[DFT (r2SCAN)] Si4GeCSn2 in Pm, no. 6 (remark: doubtful: the cell and its end members may not have kept one structure): mixing energy relative to Si2GeSn and Si2CSn in the P2/m structure = 65.55 meV per atom